zincblende GeSi, Mg incorporated on the Si sublattice, ordered structure, -2 charge state, defect concentration 1×10²⁰ cm⁻³, electron-phonon scattering neglected; r2SCAN + T-matrix and Boltzmann transport (remark: this method missed its lab check on dopants that give free carriers; the change in the bonds probably reaches beyond the atoms calculated; the real, disordered material conducts heat much less well); drop in κ_lat at T = 300 K 61 %; defect contribution to the thermal resistivity at 300 K 12 m K/kW
3C-SiC (space group F-43m), O on C's site, charge +2, no free-carrier scattering, 1e20 defects/cm³; PBEsol (partly with r2SCAN force constants) + T-matrix and Boltzmann transport (remark: the same calculation in r2SCAN missed its lab check on dopants that give free carriers; the defect's scattering is probably a little low; may not be converged in the phonon mesh); drop in κ_lat at T = 300 K 42 %; defect contribution to the thermal resistivity at 300 K 1.5 m K/kW
zinc-blende InP (space group F-43m), Li on In's site, charge -2, no free-carrier scattering, 1e20 defects/cm³; r2SCAN + T-matrix and Boltzmann transport (remark: this method missed its lab check on dopants that give free carriers; the defect's scattering is probably a little low; the change in the bonds probably reaches beyond the atoms calculated); drop in κ_lat at T = 300 K 64 %; defect contribution to the thermal resistivity at 300 K 28 m K/kW
Si, interstitial W, neutral, defect concentration 1 × 10²⁰ cm⁻³; HSE06 (partly with r2SCAN force constants) + T-matrix and Boltzmann transport (remark: the same calculation in r2SCAN missed its lab check; from a small supercell, whose images affect the defect strongly); drop in κ_lat at T = 300 K 72 %; defect contribution to the thermal resistivity at 300 K 15 m K/kW
MgO, C incorporated on the O sublattice, 1E20 defects/cc, defect charge -2, free-carrier scattering off; PBEsol (partly with r2SCAN force constants) + T-matrix and Boltzmann transport (remark: the same calculation in r2SCAN missed its lab check on dopants that give free carriers; the defect's scattering is probably a little low); drop in κ_lat at T = 300 K 16 %; defect contribution to the thermal resistivity at 300 K 3.6 m K/kW
C (space group Fd-3m), Pt on C's site, charge -1, 3 unpaired electrons, no free-carrier scattering, 1e20 defects/cm³; HSE06 (partly with r2SCAN force constants) + T-matrix and Boltzmann transport (remark: the same calculation in r2SCAN missed its lab check on dopants that give free carriers; leaves out scattering by the defect's spin or reorientation; from a small supercell, whose images affect the defect strongly); drop in κ_lat at T = 300 K 82 %; defect contribution to the thermal resistivity at 300 K 1.7 m K/kW
monoclinic HfO2, oxygen monovacancy (V_O), three-coordinate oxygen site, charge state 0, defect density 1 × 10^20 cm^-3, orientationally averaged; r2SCAN + T-matrix and Boltzmann transport (remark: this method missed its lab check; the host's anharmonic force constants fit less well than usual; a lower structure may have been missed; this charge state may not be the stable one); drop in κ_lat at T = 300 K 12 %; defect contribution to the thermal resistivity at 300 K 10 m K/kW
GaAs, Mo incorporated on the Ga sublattice, q = +1, S = 2/2, without phonon–carrier scattering, n_def = 1×10²⁰ cm⁻³; PBEsol (partly with r2SCAN force constants) + T-matrix and Boltzmann transport (remark: the same calculation in r2SCAN missed its lab check on dopants that give free carriers; the defect's scattering is probably a little low; leaves out scattering by the defect's spin or reorientation; from a small supercell, whose images affect the defect strongly); drop in κ_lat at T = 300 K 29 %; defect contribution to the thermal resistivity at 300 K 11 m K/kW
cubic BAs (space group F-43m), interstitial Cu, charge +1, no free-carrier scattering, 1e20 defects/cm³; r2SCAN + T-matrix and Boltzmann transport (remark: this method missed its lab check on dopants that give free carriers); drop in κ_lat at T = 300 K 89 %; defect contribution to the thermal resistivity at 300 K 5.5 m K/kW
zincblende AlP, Be incorporated on the Al sublattice, 1E20 defects/cc, defect charge -1, free-carrier scattering off; PBEsol (partly with r2SCAN force constants) + T-matrix and Boltzmann transport (remark: the same calculation in r2SCAN missed its lab check on dopants that give free carriers; the defect's scattering is probably a little low); drop in κ_lat at T = 300 K 17 %; defect contribution to the thermal resistivity at 300 K 2.5 m K/kW
rhombohedral ZnInGaO4 (space group R3m), Fe incorporated on the Ga sublattice, direction-averaged, ordered cell, neutral charge state with 5 unpaired electrons, n_def = 1×10^20 cm^-3; PBEsol (partly with r2SCAN force constants) + T-matrix and Boltzmann transport (remark: the same calculation in r2SCAN missed its lab check; leaves out scattering by the defect's spin or reorientation; the real, disordered material conducts heat much less well; probably a little high, from the phonon mesh); drop in κ_lat at T = 300 K 0.82 %; defect contribution to the thermal resistivity at 300 K 0.36 m K/kW
AlN, interstitial O, q = +1, S = 1/2, no electron-phonon scattering, defect density 1e20 cm⁻³, orientational average; HSE06 (partly with r2SCAN force constants) + T-matrix and Boltzmann transport (remark: the same calculation in r2SCAN missed its lab check on dopants that give free carriers; the defect's scattering is probably a little low; leaves out scattering by the defect's spin or reorientation); drop in κ_lat at T = 300 K 45 %; defect contribution to the thermal resistivity at 300 K 2.4 m K/kW
alpha-Al2O3 (space group R-3c), Pb on Al's site, charge +1, no free-carrier scattering, 1e20 defects/cm³, averaged over directions; r2SCAN + T-matrix and Boltzmann transport (remark: this method missed its lab check on dopants that give free carriers; the defect's scattering is probably a little low; may not be converged in the phonon mesh); drop in κ_lat at T = 300 K 35 %; defect contribution to the thermal resistivity at 300 K 14 m K/kW
ZnO, As incorporated on the O sublattice, q = -1, defect density 1×10²⁰ cm⁻³, without phonon-carrier scattering, orientational average; HSE06 (partly with r2SCAN force constants) + T-matrix and Boltzmann transport (remark: the same calculation in r2SCAN missed its lab check on dopants that give free carriers; the defect's scattering is probably a little low); drop in κ_lat at T = 300 K 43 %; defect contribution to the thermal resistivity at 300 K 14 m K/kW
AlSb, aluminum monovacancy (V_Al), 1E20 defects/cc, defect charge -3, free-carrier scattering off; HSE06 (partly with r2SCAN force constants) + T-matrix and Boltzmann transport (remark: the same calculation in r2SCAN missed its lab check on dopants that give free carriers; the defect's scattering is probably a little low; the change in the bonds probably reaches beyond the atoms calculated; from a small supercell, whose images affect the defect strongly; a lower structure may have been missed; this charge state may not be the stable one); drop in κ_lat at T = 300 K 73 %; defect contribution to the thermal resistivity at 300 K 39 m K/kW
corundum-type Ga2O3, Mo incorporated on the Ga sublattice, q = +3, defect density 1×10²⁰ cm⁻³, without phonon-carrier scattering, orientational average; PBEsol (partly with r2SCAN force constants) + T-matrix and Boltzmann transport (remark: the same calculation in r2SCAN missed its lab check on dopants that give free carriers; the defect's scattering is probably a little low; the change in the bonds probably reaches beyond the atoms calculated); drop in κ_lat at T = 300 K 18 %; defect contribution to the thermal resistivity at 300 K 15 m K/kW